* Sc3ZnIn (Cmcm, no. 63): r²SCAN C11 139 GPa, C12 59.0 GPa, C13 15.6 GPa, C22 96.6 GPa, C23 58.8 GPa, C33 140 GPa
* In2Ta3Se6 (R32): r²SCAN (remark: metallic, and in good metals electrons carry most of the heat) K/G 1.18, longitudinal speed of sound 2.82 km s⁻¹, shear sound velocity 1.78 km s⁻¹, mean sound speed 1.96 km s⁻¹, θD 200 K, κph,min 0.42 W/mK